Relaxed structures from a DFT study of Ge at the (20-21)[1-210] symmetric tilt grain boundary in hcp Ru

They can include metastable forms and reference structures, such as a clean host or a free molecule. Learned potentials proposed many of the starting structures, and made any amorphous part.

A slab (GeRu131), relaxed in r2SCAN with the first 18 atoms held:
132
Lattice="8.1123 0 0 -4.0562 8.8405 0 0 0 36.81" pbc="T T F"
Ru -2.703 6.355 17.641
Ru 0.001 6.355 17.641
Ru 2.705 6.355 17.641
Ru -1.351 4.115 17.792
Ru 1.353 4.115 17.792
Ru 4.057 4.115 17.792
Ru 1.353 1.653 18.969
Ru 4.057 1.653 18.969
Ru 6.761 1.653 18.969
Ru -1.351 8.226 18.97
Ru 1.353 8.226 18.97
Ru 4.057 8.226 18.97
Ru -1.351 4.113 20.148
Ru 1.353 4.113 20.148
Ru 4.057 4.113 20.148
Ru -2.703 6.352 20.296
Ru 0.001 6.352 20.296
Ru 2.705 6.352 20.296
Ru 0.002 0.585 6.503
Ru 2.705 0.585 6.503
Ru 5.41 0.585 6.503
Ru -2.705 7.213 6.695
Ru -0.001 7.213 6.695
Ru 2.703 7.213 6.695
Ru 0.003 4.704 7.569
Ru 2.707 4.704 7.569
Ru 5.411 4.704 7.569
Ru 1.356 2.482 7.722
Ru 4.06 2.482 7.722
Ru 6.764 2.482 7.722
Ru -2.703 8.815 8.641
Ru 0.001 8.815 8.641
Ru 2.705 8.815 8.641
Ru -1.353 6.575 8.839
Ru 1.351 6.574 8.839
Ru 4.055 6.575 8.839
Ru -1.351 4.126 9.764
Ru 1.353 4.126 9.764
Ru 4.057 4.126 9.764
Ru 0.001 1.856 9.947
Ru 2.705 1.856 9.947
Ru 5.409 1.856 9.947
Ru -1.351 8.218 10.925
Ru 1.354 8.218 10.925
Ru 4.058 8.219 10.925
Ru -2.703 5.953 11.106
Ru 0.001 5.953 11.106
Ru 2.705 5.953 11.106
Ru 0.002 3.482 12.049
Ru 2.706 3.482 12.049
Ru 5.41 3.482 12.049
Ru 1.352 1.228 12.228
Ru 4.056 1.228 12.228
Ru 6.76 1.228 12.228
Ru -2.703 7.607 13.177
Ru 0.001 7.607 13.177
Ru 2.705 7.607 13.177
Ru -1.354 5.346 13.356
Ru 1.351 5.346 13.356
Ru 4.054 5.346 13.356
Ru 1.353 2.862 14.299
Ru 4.058 2.862 14.298
Ru 6.761 2.862 14.299
Ru 0 0.612 14.487
Ru 2.704 0.612 14.487
Ru 5.408 0.612 14.487
Ru -1.352 6.994 15.449
Ru 1.352 6.994 15.449
Ru 4.056 6.995 15.449
Ru 0.001 4.712 15.584
Ru 2.705 4.711 15.584
Ru 5.409 4.711 15.584
Ru 0.001 2.249 16.598
Ru 2.705 2.249 16.599
Ru 5.408 2.249 16.598
Ru 1.351 0.006 16.762
Ru 4.055 0.005 16.763
Ru 6.759 0.006 16.762
Ru 1.351 0.006 21.171
Ru 4.055 0.006 21.169
Ru 6.76 0.006 21.172
Ru 2.704 2.25 21.341
Ru 0 2.252 21.343
Ru 5.409 2.25 21.341
Ru 0.001 4.72 22.355
Ru 2.705 4.722 22.359
Ru 5.408 4.722 22.358
Ru -1.352 6.998 22.49
Ru 1.353 6.998 22.49
Ru 4.057 6.998 22.492
Ru -0.001 0.613 23.45
Ru 2.706 0.613 23.453
Ru 5.406 0.613 23.453
Ru 1.357 2.866 23.623
Ru 4.057 2.868 23.63
Ru 6.758 2.867 23.623
Ru 4.055 5.35 24.591
Ru -1.354 5.357 24.585
Ru 1.35 5.357 24.584
Ru -2.705 7.61 24.769
Ru 0.001 7.608 24.773
Ru 2.707 7.609 24.769
Ru 1.351 1.235 25.69
Ru 4.055 1.237 25.695
Ru 6.758 1.235 25.69
Ru 0.001 3.502 25.882
Ru 2.7 3.505 25.886
Ru 5.413 3.504 25.886
Ru -2.7 5.978 26.878
Ru -0.001 5.978 26.871
Ru 2.699 5.979 26.877
Ru -1.354 8.253 27.041
Ru 1.355 8.252 27.041
Ru 4.057 8.258 27.043
Ru -0.001 1.858 27.941
Ru 2.698 1.862 27.973
Ru 5.412 1.861 27.973
Ru -1.345 4.088 28.122
Ru 1.346 4.09 28.122
Ru 4.057 4.098 28.18
Ru -1.352 6.607 29.098
Ru 1.349 6.609 29.1
Ru 4.054 6.616 29.101
Ru -2.697 8.834 29.234
Ru 0.002 8.825 29.234
Ru 2.699 8.833 29.231
Ru 1.299 2.488 30.116
Ru 4.053 2.468 30.114
Ru 6.808 2.485 30.117
Ru 2.763 4.679 30.321
Ru 5.35 4.678 30.323
Ge -0.002 4.766 30.363

A slab (GeRu132), relaxed in r2SCAN with the first 18 atoms held:
133
Lattice="8.1123 0 0 -4.0562 8.8405 0 0 0 36.81" pbc="T T F"
Ru -2.703 6.355 17.641
Ru 0.001 6.355 17.641
Ru 2.705 6.355 17.641
Ru -1.351 4.115 17.792
Ru 1.353 4.115 17.792
Ru 4.057 4.115 17.792
Ru 1.353 1.653 18.969
Ru 4.057 1.653 18.969
Ru 6.761 1.653 18.969
Ru -1.351 8.226 18.97
Ru 1.353 8.226 18.97
Ru 4.057 8.226 18.97
Ru -1.351 4.113 20.148
Ru 1.353 4.113 20.148
Ru 4.057 4.113 20.148
Ru -2.703 6.352 20.296
Ru 0.001 6.352 20.296
Ru 2.705 6.352 20.296
Ru 0.001 0.596 6.503
Ru 2.705 0.596 6.503
Ru 5.409 0.596 6.503
Ru -2.706 7.223 6.696
Ru -0.002 7.224 6.696
Ru 2.703 7.223 6.696
Ru 0.002 4.714 7.569
Ru 2.707 4.714 7.569
Ru 5.411 4.714 7.569
Ru 1.355 2.493 7.723
Ru 4.06 2.493 7.723
Ru 6.764 2.493 7.723
Ru -2.704 8.825 8.641
Ru 0 8.825 8.641
Ru 2.704 8.825 8.641
Ru -1.354 6.584 8.839
Ru 1.351 6.584 8.839
Ru 4.055 6.585 8.839
Ru -1.351 4.136 9.765
Ru 1.353 4.136 9.764
Ru 4.057 4.136 9.764
Ru 0 1.865 9.947
Ru 2.704 1.865 9.947
Ru 5.408 1.865 9.947
Ru -1.351 8.227 10.925
Ru 1.353 8.227 10.925
Ru 4.057 8.227 10.925
Ru -2.704 5.961 11.107
Ru 0 5.961 11.107
Ru 2.704 5.961 11.107
Ru 0.002 3.489 12.049
Ru 2.706 3.489 12.049
Ru 5.41 3.489 12.049
Ru 1.351 1.235 12.229
Ru 4.055 1.235 12.229
Ru 6.759 1.235 12.229
Ru -2.703 7.613 13.177
Ru 0.001 7.613 13.177
Ru 2.705 7.613 13.177
Ru -1.354 5.352 13.357
Ru 1.35 5.352 13.357
Ru 4.054 5.352 13.357
Ru 1.353 2.866 14.299
Ru 4.057 2.866 14.299
Ru 6.761 2.866 14.299
Ru 0 0.616 14.488
Ru 2.704 0.616 14.488
Ru 5.408 0.616 14.487
Ru -1.352 6.998 15.449
Ru 1.352 6.998 15.449
Ru 4.056 6.997 15.449
Ru 0.001 4.715 15.584
Ru 2.705 4.715 15.584
Ru 5.409 4.715 15.584
Ru 0 2.251 16.599
Ru 2.704 2.251 16.598
Ru 5.409 2.251 16.598
Ru 1.351 0.007 16.763
Ru 4.055 0.007 16.763
Ru 6.759 0.007 16.763
Ru 1.351 0.004 21.172
Ru 4.055 0.005 21.172
Ru 6.759 0.005 21.172
Ru 0 2.249 21.342
Ru 2.703 2.249 21.342
Ru 5.409 2.249 21.342
Ru 0.001 4.716 22.355
Ru 2.705 4.717 22.357
Ru 5.409 4.717 22.357
Ru -1.352 6.996 22.49
Ru 1.353 6.997 22.489
Ru 4.057 6.996 22.49
Ru 0 0.614 23.45
Ru 2.704 0.613 23.451
Ru 5.408 0.613 23.452
Ru 1.353 2.863 23.627
Ru 4.058 2.864 23.627
Ru 6.762 2.864 23.627
Ru -1.351 5.348 24.586
Ru 1.348 5.349 24.586
Ru 4.055 5.35 24.585
Ru -2.707 7.607 24.766
Ru 0.001 7.61 24.774
Ru 2.709 7.607 24.766
Ru 1.349 1.228 25.705
Ru 4.056 1.236 25.691
Ru 6.762 1.228 25.704
Ru 0.001 3.488 25.891
Ru 2.705 3.494 25.881
Ru 5.409 3.493 25.882
Ru -2.701 5.974 26.862
Ru 0 5.969 26.863
Ru 2.702 5.974 26.861
Ru -1.338 8.248 27.02
Ru 1.341 8.248 27.021
Ru 4.057 8.245 27.058
Ru 0 1.854 27.994
Ru 2.695 1.857 27.979
Ru 5.417 1.857 27.978
Ru -1.352 4.104 28.156
Ru 1.354 4.105 28.155
Ru 4.057 4.102 28.16
Ru -1.346 6.599 29.08
Ru 1.351 6.598 29.081
Ru 4.058 6.579 29.072
Ru 0.003 8.82 29.226
Ru -2.688 8.797 29.27
Ru 2.692 8.796 29.27
Ru 4.055 2.509 30.109
Ru 1.417 2.525 30.161
Ru 6.693 2.523 30.16
Ru 0.001 4.726 30.307
Ru 2.715 4.732 30.307
Ru 5.4 4.731 30.306
Ge 0.002 0.775 31.205

A slab (GeRu131), relaxed in r2SCAN with the first 18 atoms held:
132
Lattice="8.1123 0 0 -4.0562 8.8405 0 0 0 36.81" pbc="T T F"
Ru -2.703 6.355 17.641
Ru 0.001 6.355 17.641
Ru 2.705 6.355 17.641
Ru -1.351 4.115 17.792
Ru 1.353 4.115 17.792
Ru 4.057 4.115 17.792
Ru 1.353 1.653 18.969
Ru 4.057 1.653 18.969
Ru 6.761 1.653 18.969
Ru -1.351 8.226 18.97
Ru 1.353 8.226 18.97
Ru 4.057 8.226 18.97
Ru -1.351 4.113 20.148
Ru 1.353 4.113 20.148
Ru 4.057 4.113 20.148
Ru -2.703 6.352 20.296
Ru 0.001 6.352 20.296
Ru 2.705 6.352 20.296
Ru 0.001 0.596 6.503
Ru 2.705 0.596 6.503
Ru 5.409 0.596 6.503
Ru -2.706 7.223 6.695
Ru -0.001 7.223 6.695
Ru 2.703 7.223 6.695
Ru 0.003 4.714 7.569
Ru 2.707 4.714 7.569
Ru 5.411 4.714 7.569
Ru 1.355 2.493 7.722
Ru 4.06 2.493 7.722
Ru 6.764 2.493 7.722
Ru -2.704 8.825 8.64
Ru 0 8.825 8.641
Ru 2.704 8.825 8.641
Ru -1.353 6.584 8.839
Ru 1.351 6.584 8.839
Ru 4.055 6.584 8.839
Ru -1.351 4.135 9.764
Ru 1.353 4.135 9.764
Ru 4.057 4.135 9.764
Ru 0 1.865 9.947
Ru 2.704 1.865 9.947
Ru 5.409 1.865 9.947
Ru -1.351 8.227 10.925
Ru 1.353 8.227 10.925
Ru 4.057 8.227 10.925
Ru -2.704 5.961 11.106
Ru 0 5.961 11.106
Ru 2.704 5.961 11.106
Ru 0.002 3.489 12.049
Ru 2.706 3.489 12.049
Ru 5.41 3.489 12.049
Ru 1.351 1.235 12.228
Ru 4.055 1.235 12.229
Ru 6.759 1.235 12.229
Ru -2.703 7.613 13.177
Ru 0.001 7.613 13.177
Ru 2.705 7.613 13.177
Ru -1.354 5.352 13.357
Ru 1.35 5.352 13.357
Ru 4.054 5.352 13.357
Ru 1.353 2.867 14.298
Ru 4.057 2.866 14.298
Ru 6.761 2.866 14.298
Ru 0 0.616 14.487
Ru 2.704 0.616 14.487
Ru 5.408 0.617 14.487
Ru -1.352 6.998 15.449
Ru 1.352 6.998 15.45
Ru 4.056 6.998 15.449
Ru 0 4.715 15.584
Ru 2.705 4.715 15.584
Ru 5.409 4.715 15.583
Ru 0.001 2.251 16.598
Ru 2.704 2.251 16.598
Ru 5.408 2.251 16.598
Ru 1.351 0.008 16.763
Ru 4.055 0.007 16.763
Ru 6.76 0.008 16.763
Ru 1.351 0.004 21.172
Ru 4.052 0.005 21.173
Ru 6.762 0.005 21.173
Ru 0.001 2.249 21.34
Ru 2.704 2.249 21.34
Ru 5.408 2.247 21.342
Ru 0.001 4.717 22.356
Ru 2.705 4.717 22.356
Ru 5.409 4.714 22.355
Ru -1.352 6.996 22.491
Ru 1.353 6.998 22.49
Ru 4.058 6.996 22.491
Ru -0.002 0.609 23.447
Ru 2.705 0.61 23.446
Ru 5.408 0.612 23.454
Ru 1.354 2.862 23.626
Ru 4.058 2.861 23.628
Ru 6.76 2.86 23.627
Ru -1.353 5.352 24.588
Ru 1.351 5.354 24.586
Ru 4.054 5.352 24.588
Ru -2.703 7.609 24.767
Ru -0.001 7.611 24.771
Ru 2.707 7.61 24.771
Ru 1.351 1.228 25.708
Ru 4.046 1.235 25.703
Ru 6.77 1.235 25.703
Ru 0.002 3.496 25.871
Ru 2.702 3.496 25.87
Ru 5.409 3.49 25.874
Ru -2.704 5.961 26.874
Ru -0.006 5.975 26.861
Ru 2.71 5.975 26.861
Ru 1.353 8.235 27.047
Ru -1.354 8.233 27.059
Ru 4.059 8.233 27.06
Ru -0.009 1.859 27.938
Ru 2.712 1.859 27.936
Ru 5.407 1.852 27.974
Ru 1.352 4.128 28.146
Ru -1.35 4.091 28.158
Ru 4.053 4.09 28.156
Ru -1.364 6.587 29.109
Ru 1.352 6.569 29.1
Ru 4.069 6.587 29.111
Ru 0.012 8.803 29.231
Ru 2.695 8.801 29.231
Ru -2.702 8.835 29.262
Ru 4.062 2.463 30.113
Ru 6.748 2.462 30.114
Ge 1.347 2.423 30.253
Ru -0.025 4.715 30.285
Ru 2.728 4.715 30.284
Ru 5.409 4.65 30.308
